Simulation summary

Formula	Symmetry	System	Theory	Remark	Result
the gas-phase dissociative ionization e⁻ + SbH2Cl → SbHCl⁺ + H + 2 e⁻	-	-	PBE0-D3(BJ)//ωB97X-D3(BJ)	not checked against measurements	thermodynamic threshold (T = 0 K) 11.11 eV
zinc-blende InP	#216	O-for-P substitution, charge 0, spin 1/2, about Td symmetry, nucleus: P with 4 In at 2.56 Å, 7.23 Å from the atom with the most spin, mean of 12 alike, the higher in isotropic coupling's size of 2 such	HSE06	the isotropic part lacks core polarization	³¹P HFC Axx (principal value of smallest magnitude) 2.71 MHz; intermediate-magnitude principal value of the ³¹P hyperfine tensor 3.13 MHz; ³¹P principal hyperfine coupling constant (largest in magnitude) 4.19 MHz
near-interface N dangling bond back-bonded to two Si and one Ga for Si3N4 on polar GaN faces	-	1.5 Å into the amorphous Si3N4 from interface 1, the Ga face, (0001), of GaN against Si3N4, total charge 0, reaction: N-H + H′2 → N-H′ + HH′	RPBE	one path at one site in one model; not checked against measurements	ΔE‡ (forward) 1.41 eV; barrier height for the reverse reaction 1.41 eV; ΔE_rxn 0.00 eV
wurtzite-type Al0.67Sc0.33N with yttrium substituted on 2.08% of the cation sites	-	σ = 0, single SQS configuration, Al31Sc16YN48	HSE06	-	static dielectric constant in the c-plane, strain-clamped 9.38; εzz (static, z ∥ c) at constant strain 12.96
clean Cu(111)	-	C atom (in CH3O; bonded to 3 H and O) of reacted Ge(OMe)4 (split into C3H9GeO3 (on Cu) and CH3O (on Cu)), surface concentration Γ = 1.14 nm⁻²	r²SCAN on r²SCAN+rVV10 geometries	other products may be lower	ground-state q_Bader(C) 0.45 e; Bader charge of C with the core hole (hole charge included) -0.60 e; core-hole-induced increase in the adsorbate's Bader electron count (overestimates CT) 0.54
shorted Ga0.67Sc0.33N thin-film capacitor (wurtzite structure, (0001) orientation) with MoN(0001) electrodes terminated by molybdenum	-	8 cation planes thick, ordered alloy with zigzag chains of the rarer cation, NiAs-type MoN strained to fit the film, single domain	r²SCAN+rVV10	not checked against measurements	mean bulk cation–anion polar displacement along the out-of-plane direction 0.58 angstrom
a-SiO2 with a surface OH coverage of 4.1 per nm²	-	reaction [C2H3O2]* + HfCp2Me2 → Me* + [C2H3O2]Hf(C5H5)2Me (HfCp2Me2 = bis(cyclopentadienyl)dimethylhafnium) at a full inhibitor layer of acetic acid (bound by AcOH + OH* → C2H3O2* + H2O; 3.4 per nm²), lateral cell area: 1.45 nm²	rev-vdW-DF2//r²SCAN+rVV10	not checked against measurements; one patch of a glass that a learned potential made; the slab has a lower form	reaction energy from the separated reactants to the adsorbed products -1.66 eV
clean Rh(111)	-	ordered monolayer of the phosphonic acid C12H27O3P (R-PO(OH)2 → RPO3H* + ½ H2, R = dodecyl), 4.02 molecules/nm², 1 per cell	optB88-vdW on rev-vdW-DF2 geometries	not checked against measurements	average reaction energy per adsorbate (uncoated surface and gas as reference, negative = favourable) -2.92 eV
sinoite (Si2N2O)	-	O vacancy next to an O vacancy, charge -1, spin 1/2, about Cs symmetry, nucleus: Si with 3 N at 1.76 to 1.80 Å and 1 Si at 2.44 Å, 2.85 Å from the atom with the most spin, mean of 2 alike	r²SCAN on HSE06 geometries	the isotropic part lacks core polarization	Si-29 contact hyperfine constant -11.9 MHz; A_dip(²⁹Si) (A∥ = A_iso + 2A_dip) -8.18 MHz
5-layer stack of WSe2 in AbA BcB AbA BcB CaC stacking	-	site order: bottom to top, uppercase = anion	r²SCAN+rVV10	not checked against measurements	mean electrostatic potential at the atomic positions in layer 2 referenced to that in layer 1 (bottom layer counted first) -38.9 mV; net electron transfer from layer 1 to the overlying layer 2 1.36 ×10¹² cm⁻²; mean electrostatic potential at the atomic positions in layer 3 referenced to that in layer 2 (bottom layer counted first) 46.7 mV; net electron transfer from layer 2 to the overlying layer 3 -1.48 ×10¹² cm⁻²; mean electrostatic potential at the atomic positions in layer 4 referenced to that in layer 3 (bottom layer counted first) -48.1 mV; net electron transfer from layer 3 to the overlying layer 4 1.47 ×10¹² cm⁻²
CH4 adsorbed on Ni-terminated δ-Ni2Si(100) (axes b < a < c)	-	-	r²SCAN+rVV10//rev-vdW-DF2	the same calculation in rev-vdW-DF2 missed its lab check	adsorption energy, with more negative values meaning stronger binding -0.36 eV
missing O atom near the interface of an Al2O3 film on Si(001)	-	interface 2 between the lower (001) face of Si and amorphous Al2O3, 3.8 Å into the Al2O3, 3 Al nearest neighbours	HSE06	one site in one model; a metastable level; includes a wider rearrangement of the stack; not converged with the cell's size; an unsure charge correction; a lower structure may be missing; this method missed its lab check; includes rebonding	total mass-weighted displacement, +2/+1 11.7 amu^½ Å
amorphous HfO2 with 6.7 OH per nm²	-	O atom (bonded to C) of intact adsorbed CO, coverage 0.84 per nm²	r²SCAN+rVV10	one small patch, and a learned potential made the glass	bond distance R(O–C) 1.13 angstrom; height along the surface normal, measured from the adsorbate-free slab's topmost heavy atom -0.9 angstrom
oxidative attack of H2O2 on the Ge–Si bond of the Ge(SiH3)(OH)2–SiH3 cluster model of SiGe in water	-	2 additional explicit water molecules, 1 M etchant, stepwise oxidation	ωB97M-V/SMD//B3LYP-D4	this method missed its lab check; in ωB97M-V/SMD it lies below a neighboring minimum, so is no barrier from that side	free energy of TS1 with respect to the isolated reactants at 25 °C (Si–O formation with 2 H transfers) 79.2 kJ mol⁻¹; Gibbs free energy of the second transition state (H transfer) relative to the separated reactants at 25 °C 78.3 kJ mol⁻¹
Tm-substituted polar orthorhombic ZrO2 with Tm on 18.8% of cation sites and 4.69% of the O sites vacant to compensate it	-	σ = 0, single SQS configuration, Zr26Tm6O61	r²SCAN+rVV10	the polar phase is strongly distorted	crystal volume per cation-sublattice site 34.49 Å3; average polar anion displacement relative to the fluorite structure 0.169 angstrom
bare W(110)	-	O atom (in C6H15O3Si; bonded to C and Si) of reacted Si(OEt)4 (split into C6H15O3Si (on W) and C2H5O (on W)), coverage 0.88 per nm²	PBEsol ΔSCF on r²SCAN+rVV10 geometries	its lab check passed, but had no case like this; other products may be lower	binding energy of the O 1s photoemission line (zero at the Fermi level, calibrated using one measured line) 531.99 eV